Computed values

DFT-HSE06 predicts that Al4 Cu1 In1 S8 (F-43m) (temperature: 300) has a HSE06 BTE lattice thermal conductivity κ<sub>L</sub> in the best-conducting direction at 300 K of 6.73 W/(m K), an isotropic average of κ<sub>l</sub> at 300 K in the absence of isotopic disorder (HSE06 Boltzmann transport calculation) of 6.75 W/(m K), a proportion of heat-carrying phonon scattering due to 4-phonon interactions at 300 K (Peierls-Boltzmann equation, HSE06 hybrid functional) of 5.3 %, a phonon mean free path at 50% cumulative lattice thermal conductivity at 300 K (BTE, HSE06) of 98.8 nm, an a-axis lattice thermal conductivity at 300 K (BTE, HSE06) of 6.73 W/(m K) and a b-axis lattice thermal conductivity at 300 K (HSE06, phonon BTE) of 6.73 W/(m K).
r2SCAN+U with independent particles and r2SCAN+U's gap predicts that Cu3 H2 Mo2 O10 (P-1) has a variation of the optical absorption onset with polarisation of 0.17 eV, an electronic contribution to the relative permittivity at the independent-particle level of 4.43, a linear absorption coefficient at a wavelength of 589 nm of 0.00 per μm and a maximum theoretical power conversion efficiency (PCE) of a solar absorber layer 50 nm thick of 3.6 %.
DFT-HSE06 gives Hg1 Se3 Zn2 (Cc) a computed band gap of 1.44 eV.
DFT-r2SCAN gives Co6 In1 Ti5 (P-3m1) a magnetic moment per atom of 0.42 Bohr magnetons per atom.